First-principles data

crystal & symmetry & case & method & E$_{vac}$ − E$_{VBM}$ [eV] \\
\hline
PbSnI6 & R3 & sheet, 2 layers & r2SCAN+D3(BJ) & 6.39 \\